First-principles data

| Crystal | Symmetry | System | Method | Result |
|---|---|---|---|---|
| La2Ni2Ag | P4/mbm | (101) surface, 8.5 Å film | DFT (r2SCAN) | average nearest-neighbor distance 2.590 Å; film thickness (nucleus to nucleus) 7.738 Å; separation of the closest pair of atoms 2.304 Å |
| Ti3Te2 | I4/mmm | sheet, 1 layer | r2SCAN+D3(BJ) | average nearest-neighbor distance 2.810 Å; vertical distance between the top and bottom atoms 5.665 Å; a-axis length 3.508 Å |
| Zn4S3Te | #160 | (11-20) slab, 3.9-Å-thick slab | hybrid DFT (HSE06) | average nearest-neighbor distance 2.301 Å; film thickness (nucleus to nucleus) 3.005 Å; separation of the closest pair of atoms 2.255 Å |
| CdZn2Se2Te | #156 | (11-20) slab, 4.2-Å-thick slab | hybrid DFT (HSE06) | average nearest-neighbor distance 2.457 Å; film thickness (nucleus to nucleus) 2.763 Å; separation of the closest pair of atoms 2.386 Å |
| La2Pd6Al | #164 | (10-10) slab, 5.0-Å-thick slab | DFT (r2SCAN) | average nearest-neighbor distance 2.553 Å; film thickness (nucleus to nucleus) 2.742 Å; separation of the closest pair of atoms 2.415 Å |
| Nb2RuSi2 | P4/mbm | (100) surface, 9.1 Å film | DFT (r2SCAN) | average nearest-neighbor distance 2.491 Å; film thickness (nucleus to nucleus) 8.138 Å; separation of the closest pair of atoms 2.331 Å |
| La4AuAg2Ga | #166 | (10-10) slab, 6.1-Å-thick slab | DFT (r2SCAN) | average nearest-neighbor distance 3.009 Å; film thickness (nucleus to nucleus) 4.672 Å; separation of the closest pair of atoms 2.878 Å |
| MgRh2In | Fm-3m | (110) surface, 6.6 Å film | DFT (r2SCAN) | average nearest-neighbor distance 2.667 Å; film thickness (nucleus to nucleus) 4.681 Å; separation of the closest pair of atoms 2.597 Å |
| IrSbAs | #14 | (010) slab, 9.5-Å-thick slab | DFT (r2SCAN) | average nearest-neighbor distance 2.470 Å; film thickness (nucleus to nucleus) 8.219 Å; separation of the closest pair of atoms 2.333 Å |
| Ba2AuCu | #38 | (010) slab, 9.1-Å-thick slab | DFT (r2SCAN) | average nearest-neighbor distance 2.955 Å; film thickness (nucleus to nucleus) 7.055 Å; separation of the closest pair of atoms 2.656 Å |
| Sr2VN3 | C2/c | (001) surface, 12.2 Å film | hybrid DFT (HSE06) | average nearest-neighbor distance 2.031 Å; film thickness (nucleus to nucleus) 10.92 Å; separation of the closest pair of atoms 1.694 Å |
| ThCr2Si2-type TbIr2Si2 | - | (100) slab, 8.1-Å-thick slab | DFT (PBEsol) | average nearest-neighbor distance 2.489 Å; film thickness (nucleus to nucleus) 6.378 Å; separation of the closest pair of atoms 2.333 Å |
| TiTa2Ru4Al | #123 | (110) slab, 8.7-Å-thick slab | DFT (r2SCAN) | average nearest-neighbor distance 2.595 Å; film thickness (nucleus to nucleus) 6.837 Å; separation of the closest pair of atoms 2.523 Å |
| ScVO3 | #148 | (10-11) slab, 8.5-Å-thick slab | DFT (r2SCAN) | average nearest-neighbor distance 1.927 Å; film thickness (nucleus to nucleus) 8.101 Å; separation of the closest pair of atoms 1.748 Å |
| PdCuSn2 | #164 | (11-20) slab, 8.2-Å-thick slab | DFT (r2SCAN) | average nearest-neighbor distance 2.646 Å; film thickness (nucleus to nucleus) 6.084 Å; separation of the closest pair of atoms 2.627 Å |
| YHfP2 | #166 | (11-20) slab, 7.6-Å-thick slab | DFT (r2SCAN) | average nearest-neighbor distance 2.585 Å; film thickness (nucleus to nucleus) 5.987 Å; separation of the closest pair of atoms 2.460 Å |
| PdNi2P | #63 | (001) slab, 6.5-Å-thick slab | DFT (r2SCAN) | average nearest-neighbor distance 2.237 Å; film thickness (nucleus to nucleus) 5.381 Å; separation of the closest pair of atoms 2.140 Å |
| ScTe (scandium monotelluride) | #129 | (110) slab, 5.6-Å-thick slab | DFT (r2SCAN) | average nearest-neighbor distance 2.891 Å; film thickness (nucleus to nucleus) 3.592 Å; separation of the closest pair of atoms 2.891 Å |
| Ca2MgO3 | #164 | (11-20) slab, 4.9-Å-thick slab | hybrid DFT (HSE06) | average nearest-neighbor distance 2.175 Å; film thickness (nucleus to nucleus) 3.301 Å; separation of the closest pair of atoms 2.036 Å |
| HgGeS | #156 | (11-20) slab, 10.7-Å-thick slab | DFT (r2SCAN) | average nearest-neighbor distance 2.516 Å; film thickness (nucleus to nucleus) 9.022 Å; separation of the closest pair of atoms 2.269 Å |
| Ge3Si2C | #156 | (11-20) slab, 7.3-Å-thick slab | DFT (r2SCAN) | average nearest-neighbor distance 2.159 Å; film thickness (nucleus to nucleus) 6.808 Å; separation of the closest pair of atoms 1.857 Å |
| BaWFeP2 | #119 | (100) slab, 3.8-Å-thick slab | DFT (PBEsol) | average nearest-neighbor distance 2.462 Å; film thickness (nucleus to nucleus) 2.858 Å; separation of the closest pair of atoms 2.272 Å |
| Hf2NbC3 | #139 | (001) slab, 20.4-Å-thick slab | DFT (r2SCAN) | average nearest-neighbor distance 2.239 Å; film thickness (nucleus to nucleus) 18.22 Å; separation of the closest pair of atoms 2.175 Å |
| Ti3CN2 | #63 | (010) slab, 12.7-Å-thick slab | DFT (r2SCAN) | average nearest-neighbor distance 2.079 Å; film thickness (nucleus to nucleus) 10.79 Å; separation of the closest pair of atoms 2.001 Å |